H₂(ads) on clean Rh(111) (coverage 1.01 per nm², intact) was studied in r2SCAN+rVV10 (remark: partly dissociated, with a bond stretched by over 18%; at best metastable, as a reacted form is lower in r2SCAN+rVV10), where its shortest bond from adsorbate H to surface Rh equals 1.63 Å and its largest change in H-H bond length on adsorption equals 0.251 Å.